Relaxed structures from a DFT study of HNMe2 adsorbed on bare TaC(100)

They can include metastable forms and reference structures, such as a clean host or a free molecule. Learned potentials proposed many of the starting structures, and made any amorphous part.

A slab (C54H7NTa52), relaxed in r2SCAN+rVV10 with the first 52 atoms held:
114
Lattice="11.3545 0 0 0 11.3545 0 0 0 28" pbc="T T F"
C 0 0 5
Ta 2.184 0.437 5
C 4.367 0.873 5
Ta 6.551 1.31 5
C 8.734 1.747 5
Ta 10.918 2.184 5
C 1.747 2.62 5
Ta 3.93 3.057 5
C 6.114 3.494 5
Ta 8.298 3.93 5
C 10.481 4.367 5
Ta 1.31 4.804 5
C 3.494 5.241 5
Ta 5.677 5.677 5
C 7.861 6.114 5
Ta 10.044 6.551 5
C 0.873 6.987 5
Ta 3.057 7.424 5
C 5.241 7.861 5
Ta 7.424 8.298 5
C 9.608 8.734 5
Ta 0.437 9.171 5
C 2.62 9.608 5
Ta 4.804 10.044 5
C 6.987 10.481 5
Ta 9.171 10.918 5
Ta 0 0 7.227
C 2.184 0.437 7.227
Ta 4.367 0.873 7.227
C 6.551 1.31 7.227
Ta 8.734 1.747 7.227
C 10.918 2.184 7.227
Ta 1.747 2.62 7.227
C 3.93 3.057 7.227
Ta 6.114 3.494 7.227
C 8.298 3.93 7.227
Ta 10.481 4.367 7.227
C 1.31 4.804 7.227
Ta 3.494 5.241 7.227
C 5.677 5.677 7.227
Ta 7.861 6.114 7.227
C 10.044 6.551 7.227
Ta 0.873 6.987 7.227
C 3.057 7.424 7.227
Ta 5.241 7.861 7.227
C 7.424 8.298 7.227
Ta 9.608 8.734 7.227
C 0.437 9.171 7.227
Ta 2.62 9.608 7.227
C 4.804 10.044 7.227
Ta 6.987 10.481 7.227
C 9.171 10.918 7.227
Ta 2.188 0.44 9.388
Ta 6.548 1.316 9.387
Ta 10.917 2.18 9.383
Ta 3.93 3.058 9.386
Ta 8.298 3.934 9.381
Ta 1.314 4.799 9.387
Ta 5.673 5.675 9.389
Ta 10.036 6.588 9.41
Ta 3.055 7.423 9.38
Ta 7.463 8.307 9.41
C 9.608 8.734 9.446
Ta 0.399 9.162 9.41
Ta 4.805 10.045 9.38
Ta 9.179 10.879 9.41
C 0.002 0 9.472
C 4.367 0.872 9.475
C 8.736 1.741 9.478
C 1.745 2.619 9.475
C 6.116 3.495 9.475
C 10.48 4.373 9.475
C 3.493 5.242 9.476
C 7.858 6.114 9.473
C 0.874 6.984 9.478
C 5.247 7.863 9.478
C 2.614 9.605 9.475
C 6.987 10.484 9.477
Ta 0.009 0.008 11.532
Ta 4.361 0.874 11.537
Ta 8.734 1.749 11.538
Ta 1.747 2.625 11.537
Ta 6.113 3.49 11.537
Ta 10.48 4.365 11.535
Ta 3.498 5.241 11.538
Ta 7.854 6.105 11.532
Ta 0.883 6.979 11.538
Ta 5.239 7.863 11.538
Ta 2.622 9.606 11.534
Ta 6.974 10.492 11.535
Ta 9.615 8.731 11.629
C 2.184 0.437 11.72
C 6.549 1.313 11.718
C 10.919 2.184 11.718
C 3.93 3.057 11.721
C 8.297 3.93 11.721
C 1.31 4.802 11.719
C 5.675 5.678 11.719
C 10.048 6.541 11.711
C 3.058 7.423 11.72
C 7.414 8.296 11.722
C 0.447 9.171 11.713
C 4.802 10.046 11.716
C 9.167 10.928 11.72
N 9.476 8.82 14.009
H 8.602 9.339 14.068
H 8.401 7.035 14.294
H 10.53 10.619 14.272
H 0.125 9.148 14.545
H 10.144 6.905 14.562
C 9.272 7.541 14.712
C 10.508 9.615 14.698
H 9.114 7.703 15.784
H 10.299 9.685 15.771

A slab (C54H7NTa52), relaxed in r2SCAN+rVV10 with the first 52 atoms held:
114
Lattice="11.3545 0 0 0 11.3545 0 0 0 28" pbc="T T F"
C 0 0 5
Ta 2.184 0.437 5
C 4.367 0.873 5
Ta 6.551 1.31 5
C 8.734 1.747 5
Ta 10.918 2.184 5
C 1.747 2.62 5
Ta 3.93 3.057 5
C 6.114 3.494 5
Ta 8.298 3.93 5
C 10.481 4.367 5
Ta 1.31 4.804 5
C 3.494 5.241 5
Ta 5.677 5.677 5
C 7.861 6.114 5
Ta 10.044 6.551 5
C 0.873 6.987 5
Ta 3.057 7.424 5
C 5.241 7.861 5
Ta 7.424 8.298 5
C 9.608 8.734 5
Ta 0.437 9.171 5
C 2.62 9.608 5
Ta 4.804 10.044 5
C 6.987 10.481 5
Ta 9.171 10.918 5
Ta 0 0 7.227
C 2.184 0.437 7.227
Ta 4.367 0.873 7.227
C 6.551 1.31 7.227
Ta 8.734 1.747 7.227
C 10.918 2.184 7.227
Ta 1.747 2.62 7.227
C 3.93 3.057 7.227
Ta 6.114 3.494 7.227
C 8.298 3.93 7.227
Ta 10.481 4.367 7.227
C 1.31 4.804 7.227
Ta 3.494 5.241 7.227
C 5.677 5.677 7.227
Ta 7.861 6.114 7.227
C 10.044 6.551 7.227
Ta 0.873 6.987 7.227
C 3.057 7.424 7.227
Ta 5.241 7.861 7.227
C 7.424 8.298 7.227
Ta 9.608 8.734 7.227
C 0.437 9.171 7.227
Ta 2.62 9.608 7.227
C 4.804 10.044 7.227
Ta 6.987 10.481 7.227
C 9.171 10.918 7.227
Ta 2.183 0.434 9.381
Ta 6.55 1.31 9.386
Ta 10.918 2.187 9.382
Ta 3.933 3.052 9.389
Ta 8.292 3.928 9.388
Ta 1.302 4.842 9.411
Ta 5.674 5.677 9.381
Ta 10.082 6.56 9.41
C 0.874 6.987 9.449
Ta 3.019 7.416 9.409
Ta 7.428 8.299 9.381
Ta 0.446 9.132 9.411
Ta 4.808 10.048 9.388
Ta 9.169 10.923 9.387
C 4.365 0.873 9.476
C 8.736 1.747 9.476
C 1.745 2.627 9.476
C 6.113 3.495 9.475
C 10.478 4.367 9.474
C 3.494 5.237 9.472
C 7.867 6.116 9.475
C 5.235 7.859 9.474
C 9.608 8.737 9.478
C 2.623 9.608 9.478
C 6.989 10.48 9.475
C 0.002 11.348 9.479
Ta 0.001 0.003 11.539
Ta 4.367 0.878 11.538
Ta 8.734 1.743 11.537
Ta 1.745 2.62 11.536
Ta 6.119 3.493 11.537
Ta 10.471 4.357 11.535
Ta 3.505 5.232 11.533
Ta 7.858 6.116 11.533
Ta 5.244 7.862 11.533
Ta 9.6 8.743 11.537
Ta 2.628 9.618 11.537
Ta 6.983 10.482 11.537
Ta 0.876 6.975 11.635
C 2.185 0.438 11.717
C 6.551 1.31 11.721
C 10.917 2.182 11.719
C 3.931 3.055 11.719
C 8.296 3.931 11.721
C 1.312 4.794 11.727
C 5.677 5.677 11.72
C 10.034 6.548 11.702
C 3.068 7.426 11.703
C 7.424 8.299 11.72
C 0.435 9.182 11.73
C 4.806 10.044 11.72
C 9.17 10.92 11.717
N 0.889 7.038 14.028
H 0.781 8.044 14.142
H 10.173 6.751 14.302
H 2.975 7.21 14.273
H 11.172 5.311 14.538
H 2.317 5.578 14.498
C 11.111 6.387 14.714
C 2.147 6.641 14.689
H 11.149 6.57 15.793
H 2.088 6.799 15.771

A slab (C54H7NTa52), relaxed in r2SCAN+rVV10 with the first 52 atoms held:
114
Lattice="11.3545 0 0 0 11.3545 0 0 0 28" pbc="T T F"
C 0 0 5
Ta 2.184 0.437 5
C 4.367 0.873 5
Ta 6.551 1.31 5
C 8.734 1.747 5
Ta 10.918 2.184 5
C 1.747 2.62 5
Ta 3.93 3.057 5
C 6.114 3.494 5
Ta 8.298 3.93 5
C 10.481 4.367 5
Ta 1.31 4.804 5
C 3.494 5.241 5
Ta 5.677 5.677 5
C 7.861 6.114 5
Ta 10.044 6.551 5
C 0.873 6.987 5
Ta 3.057 7.424 5
C 5.241 7.861 5
Ta 7.424 8.298 5
C 9.608 8.734 5
Ta 0.437 9.171 5
C 2.62 9.608 5
Ta 4.804 10.044 5
C 6.987 10.481 5
Ta 9.171 10.918 5
Ta 0 0 7.227
C 2.184 0.437 7.227
Ta 4.367 0.873 7.227
C 6.551 1.31 7.227
Ta 8.734 1.747 7.227
C 10.918 2.184 7.227
Ta 1.747 2.62 7.227
C 3.93 3.057 7.227
Ta 6.114 3.494 7.227
C 8.298 3.93 7.227
Ta 10.481 4.367 7.227
C 1.31 4.804 7.227
Ta 3.494 5.241 7.227
C 5.677 5.677 7.227
Ta 7.861 6.114 7.227
C 10.044 6.551 7.227
Ta 0.873 6.987 7.227
C 3.057 7.424 7.227
Ta 5.241 7.861 7.227
C 7.424 8.298 7.227
Ta 9.608 8.734 7.227
C 0.437 9.171 7.227
Ta 2.62 9.608 7.227
C 4.804 10.044 7.227
Ta 6.987 10.481 7.227
C 9.171 10.918 7.227
Ta 2.185 0.437 9.387
Ta 6.551 1.31 9.388
Ta 10.918 2.184 9.383
Ta 3.93 3.057 9.387
Ta 8.296 3.931 9.386
Ta 1.308 4.811 9.395
Ta 5.675 5.677 9.386
Ta 10.052 6.561 9.402
Ta 3.046 7.422 9.394
Ta 7.434 8.299 9.393
Ta 0.432 9.162 9.4
Ta 4.807 10.044 9.386
Ta 9.173 10.909 9.395
C 0.002 -0.001 9.476
C 4.367 0.873 9.476
C 8.736 1.745 9.477
C 1.746 2.622 9.476
C 6.114 3.494 9.475
C 10.479 4.368 9.475
C 3.493 5.24 9.476
C 7.861 6.114 9.476
C 0.873 6.987 9.46
C 5.24 7.861 9.478
C 9.609 8.735 9.461
C 2.621 9.607 9.476
C 6.988 10.481 9.476
Ta 0.003 0.005 11.537
Ta 4.366 0.875 11.538
Ta 8.734 1.745 11.539
Ta 1.747 2.622 11.539
Ta 6.115 3.492 11.538
Ta 10.478 4.363 11.537
Ta 3.497 5.239 11.538
Ta 7.858 6.111 11.537
Ta 0.875 6.983 11.546
Ta 5.241 7.86 11.54
Ta 9.606 8.735 11.547
Ta 2.626 9.611 11.537
Ta 6.985 10.482 11.538
C 2.185 0.437 11.72
C 6.551 1.31 11.718
C 10.918 2.183 11.716
C 3.93 3.057 11.717
C 8.297 3.93 11.717
C 1.31 4.801 11.72
C 5.677 5.676 11.717
C 10.04 6.544 11.702
C 3.06 7.425 11.719
C 7.423 8.296 11.72
C 0.439 9.173 11.715
C 4.805 10.045 11.716
C 9.172 10.92 11.719
H 0.517 7.028 13.905
H 9.833 8.431 13.923
H 0.703 9.475 14.343
C 0.828 7.528 14.861
H 1.917 7.556 14.888
C 10.202 8.891 14.879
H 9.841 9.918 14.918
N 0.277 8.846 15.017
H 0.465 6.866 15.652
H 9.723 8.311 15.672

A slab (C54H7NTa52), relaxed in rev-vdW-DF2 with the first 52 atoms held:
114
Lattice="11.3795 0 0 0 11.3795 0 0 0 28.0616" pbc="T T F"
C 0 0 5.011
Ta 2.189 0.438 5.011
C 4.377 0.875 5.011
Ta 6.565 1.313 5.011
C 8.753 1.751 5.011
Ta 10.942 2.189 5.011
C 1.751 2.626 5.011
Ta 3.939 3.064 5.011
C 6.128 3.502 5.011
Ta 8.316 3.939 5.011
C 10.504 4.377 5.011
Ta 1.313 4.815 5.011
C 3.502 5.253 5.011
Ta 5.69 5.69 5.011
C 7.878 6.128 5.011
Ta 10.066 6.565 5.011
C 0.875 7.002 5.011
Ta 3.064 7.44 5.011
C 5.253 7.878 5.011
Ta 7.44 8.316 5.011
C 9.629 8.753 5.011
Ta 0.438 9.191 5.011
C 2.626 9.629 5.011
Ta 4.815 10.066 5.011
C 7.002 10.504 5.011
Ta 9.191 10.942 5.011
Ta 0 0 7.243
C 2.189 0.438 7.243
Ta 4.377 0.875 7.243
C 6.565 1.313 7.243
Ta 8.753 1.751 7.243
C 10.942 2.189 7.243
Ta 1.751 2.626 7.243
C 3.939 3.064 7.243
Ta 6.128 3.502 7.243
C 8.316 3.939 7.243
Ta 10.504 4.377 7.243
C 1.313 4.815 7.243
Ta 3.502 5.253 7.243
C 5.69 5.69 7.243
Ta 7.878 6.128 7.243
C 10.066 6.565 7.243
Ta 0.875 7.002 7.243
C 3.064 7.44 7.243
Ta 5.253 7.878 7.243
C 7.44 8.316 7.243
Ta 9.629 8.753 7.243
C 0.438 9.191 7.243
Ta 2.626 9.629 7.243
C 4.815 10.066 7.243
Ta 7.002 10.504 7.243
C 9.191 10.942 7.243
Ta 2.192 0.439 9.412
Ta 6.563 1.318 9.411
Ta 10.941 2.186 9.408
Ta 3.939 3.064 9.411
Ta 8.316 3.941 9.407
Ta 1.315 4.81 9.411
Ta 5.686 5.688 9.413
Ta 10.059 6.598 9.432
Ta 3.062 7.44 9.405
Ta 7.475 8.325 9.432
Ta 0.405 9.183 9.431
Ta 4.815 10.067 9.406
Ta 9.198 10.908 9.432
C 0.002 0 9.493
C 4.377 0.874 9.495
C 8.755 1.744 9.499
C 1.749 2.625 9.495
C 6.129 3.502 9.495
C 10.503 4.383 9.496
C 3.501 5.253 9.496
C 7.876 6.128 9.492
C 0.876 7 9.499
C 5.259 7.881 9.498
C 9.629 8.753 9.467
C 2.62 9.627 9.495
C 7.002 10.507 9.499
Ta 0.007 0.008 11.561
Ta 4.371 0.877 11.567
Ta 8.753 1.753 11.569
Ta 1.751 2.63 11.566
Ta 6.126 3.498 11.566
Ta 10.504 4.375 11.565
Ta 3.505 5.252 11.568
Ta 7.871 6.118 11.56
Ta 0.885 6.995 11.568
Ta 5.25 7.88 11.567
Ta 2.628 9.628 11.564
Ta 6.99 10.515 11.566
C 2.189 0.437 11.744
C 6.563 1.315 11.741
C 10.943 2.189 11.741
C 3.939 3.064 11.744
C 8.315 3.939 11.743
C 1.313 4.813 11.742
C 5.688 5.69 11.743
C 10.069 6.556 11.741
C 3.065 7.44 11.743
C 7.431 8.315 11.741
Ta 9.634 8.748 11.654
C 0.448 9.192 11.733
C 4.813 10.068 11.741
C 9.188 10.951 11.746
N 9.497 8.848 14.047
H 8.71 9.508 14.099
H 8.14 7.248 14.297
H 10.831 10.464 14.336
H 9.856 6.838 14.585
H 0.154 8.851 14.609
C 9.084 7.605 14.733
C 10.637 9.467 14.756
H 8.939 7.778 15.814
H 10.427 9.563 15.835

A slab (C54H7NTa52), relaxed in vdW-DF2 with the first 52 atoms held:
114
Lattice="11.6168 0 0 0 11.6168 0 0 0 28.6468" pbc="T T F"
C 0 0 5.116
Ta 2.235 0.447 5.116
C 4.468 0.893 5.116
Ta 6.702 1.34 5.116
C 8.936 1.787 5.116
Ta 11.17 2.235 5.116
C 1.787 2.68 5.116
Ta 4.021 3.128 5.116
C 6.255 3.575 5.116
Ta 8.49 4.021 5.116
C 10.723 4.468 5.116
Ta 1.34 4.915 5.116
C 3.575 5.362 5.116
Ta 5.808 5.808 5.116
C 8.043 6.255 5.116
Ta 10.276 6.702 5.116
C 0.893 7.148 5.116
Ta 3.128 7.596 5.116
C 5.362 8.043 5.116
Ta 7.596 8.49 5.116
C 9.83 8.936 5.116
Ta 0.447 9.383 5.116
C 2.68 9.83 5.116
Ta 4.915 10.276 5.116
C 7.148 10.723 5.116
Ta 9.383 11.17 5.116
Ta 0 0 7.394
C 2.235 0.447 7.394
Ta 4.468 0.893 7.394
C 6.702 1.34 7.394
Ta 8.936 1.787 7.394
C 11.17 2.235 7.394
Ta 1.787 2.68 7.394
C 4.021 3.128 7.394
Ta 6.255 3.575 7.394
C 8.49 4.021 7.394
Ta 10.723 4.468 7.394
C 1.34 4.915 7.394
Ta 3.575 5.362 7.394
C 5.808 5.808 7.394
Ta 8.043 6.255 7.394
C 10.276 6.702 7.394
Ta 0.893 7.148 7.394
C 3.128 7.596 7.394
Ta 5.362 8.043 7.394
C 7.596 8.49 7.394
Ta 9.83 8.936 7.394
C 0.447 9.383 7.394
Ta 2.68 9.83 7.394
C 4.915 10.276 7.394
Ta 7.148 10.723 7.394
C 9.383 11.17 7.394
Ta 2.242 0.45 9.596
Ta 6.698 1.348 9.596
Ta 11.168 2.234 9.589
Ta 4.021 3.128 9.594
Ta 8.491 4.021 9.588
Ta 1.344 4.908 9.596
Ta 5.8 5.806 9.597
Ta 10.266 6.747 9.623
Ta 3.127 7.596 9.588
Ta 7.642 8.503 9.623
Ta 0.401 9.371 9.622
Ta 4.915 10.275 9.589
Ta 9.393 11.123 9.622
C 0.004 0.002 9.71
C 4.468 0.892 9.716
C 8.938 1.78 9.716
C 1.785 2.68 9.715
C 6.257 3.575 9.715
C 10.721 4.475 9.714
C 3.574 5.364 9.716
C 8.038 6.254 9.712
C 0.896 7.144 9.719
C 5.369 8.045 9.717
C 9.83 8.936 9.68
C 2.673 9.827 9.714
C 7.147 10.728 9.719
Ta 0.014 0.016 11.804
Ta 4.458 0.894 11.816
Ta 8.938 1.787 11.813
Ta 1.787 2.69 11.815
Ta 6.255 3.566 11.815
Ta 10.719 4.467 11.811
Ta 3.583 5.362 11.816
Ta 8.029 6.242 11.807
Ta 0.908 7.135 11.815
Ta 5.361 8.046 11.815
Ta 2.68 9.826 11.811
Ta 7.131 10.738 11.815
Ta 9.839 8.933 11.91
C 2.234 0.447 11.985
C 6.701 1.343 11.985
C 11.171 2.234 11.986
C 4.021 3.128 11.989
C 8.488 4.021 11.988
C 1.34 4.913 11.987
C 5.807 5.808 11.984
C 10.28 6.692 11.975
C 3.129 7.595 11.988
C 7.585 8.486 11.988
C 0.456 9.385 11.986
C 4.913 10.279 11.986
C 9.38 11.18 11.983
N 9.69 9.007 14.393
H 8.761 9.428 14.462
H 8.823 7.089 14.693
H 10.563 10.923 14.662
H 10.568 7.165 14.977
H 0.044 9.557 14.95
C 9.625 7.694 15.114
C 10.646 9.926 15.094
H 9.442 7.845 16.183
H 10.424 9.978 16.165
